Computed values

Si(100)-(2×1) fully terminated by H–Si–Si–NH2 dimers, all oriented the same way along the row, reaction N-H* + SiH2(NEt2)2 → N-SiH2(NEt2)* + HNEt2 (first ligand exchange), 1.18 nm² cell by r²SCAN+rVV10 (remark: crowded by its periodic images) => change in the cell's outward dipole (at the transition state, from the surface before the step) 0.41 e Å, Hirshfeld charge of the reacting H atom (at the transition state) 0.07 e, Hirshfeld charge of the reacting Si atom (at the transition state) 0.35 e
(10-10) face of α-quartz SiO2 carrying 7.6 vicinal silanol groups per nm², etch step (*O)SiF3 + HCl(g) → *OH + SiClF3(g) (HCl breaking the last Si-O back bond; once the site has reacted with 2 HF), 1.31 nm² cell by r²SCAN+rVV10 => change in the cell's outward dipole (after the step, with any gaseous product gone, from the surface before the step) 0.03 e Å
β-Si3N4(0001) with 6.0 NH2 and 6.0 NH per nm², etch step (*N)2(*NH)ZrF + HCl(g) → (*N)2ZrClF···*NH2 (HCl adding across the Zr-N back bond (to *NH); Zr in place of the reacting Si atom; the site also has a dative bond to *NH), 1.50 nm² cell by r²SCAN+rVV10 => change in the cell's outward dipole (after the step, with any gaseous product gone, from the surface before the step) -0.41 e Å
Ge(100)-(2×1), with one H on each dimer atom, etch step (*Ge)2(*GeH)Ge(OCH3) + HCl(g) → (*Ge)2GeCl(OCH3) + *GeH2 (HCl breaking the Ge-Ge dimer bond), 1.28 nm² cell by r²SCAN+rVV10 => change in the cell's outward dipole (at the transition state, from the surface before the step) -0.32 e Å, Hirshfeld charge of the reacting Cl atom (at the transition state) -0.24 e, Hirshfeld charge of the reacting H atom (at the transition state) -0.04 e, change in the cell's outward dipole (with the products adsorbed, from the surface before the step) -0.04 e Å
AlN(0001) with 75% of the top-layer Al atoms terminated by OH and 25% by H2O, etch step *Al + *OH + HCl(g) → *Al-Cl + H2O(g) (HCl turning OH into H2O), 1.00 nm² cell by r²SCAN+rVV10 (remark: other bonds change too; the polar slab has an unscreened field; the surface is metastable, as it has a lower form) => change in the cell's outward dipole (after the step, with any gaseous product gone, from the surface before the step) -0.09 e Å
amorphous Si2N2O terminated with 1.7 NH2, 3.4 OH and 3.4 NH groups per nm², etch step (*O)Si(OH)3 + H2O(g) → *OH + Si(OH)4(g) (H2O breaking the last Si-O back bond, with a neighbouring group of the surface as the proton's relay; once the site has reacted with 2 H2O), at the Si that starts bonded to O at 1.62, O at 1.63, O at 1.63 and O at 1.68 Å, whose 1.68 Å bond breaks, 1.18 nm² cell by r²SCAN+rVV10 (remark: one patch of a glass that a learned potential made; one site of one small amorphous model; the saddle covers only a later part of the step; the surface is metastable, as it has a lower form) => change in the cell's outward dipole (at the transition state, from the surface before the step) 0.32 e Å, Hirshfeld charge of the reacting Si atom (at the transition state) 0.54 e, Hirshfeld charge of the reacting N atom (at the transition state) -0.30 e
bare (110) surface of GaAs, etch step (*AsH)(*F)GaF2 → the surface without it + GaF3(g) (GaF3 leaving; once the site has reacted with 3 HF), 1.35 nm² cell by r²SCAN+rVV10 => change in the cell's outward dipole (after the step, with any gaseous product gone, from the surface before the step) 0.60 e Å
Si0.5Ge0.5(100) p(2×2), clean, with buckled (asymmetric) dimers, etch step (*Ge)2(*SiCl)GeCl → (*Ge)2GeCl2 + *Si (Cl moving from its neighbour; once the site has reacted with 1 Cl2), 1.22 nm² cell by r²SCAN+rVV10 (remark: one random arrangement of the alloy) => change in the cell's outward dipole (at the transition state, from the surface before the step) -0.05 e Å, Hirshfeld charge of the reacting Si atom (at the transition state) 0.09 e, Hirshfeld charge of the reacting Ge atom (at the transition state) 0.14 e, Hirshfeld charge of the reacting Cl atom (at the transition state) -0.13 e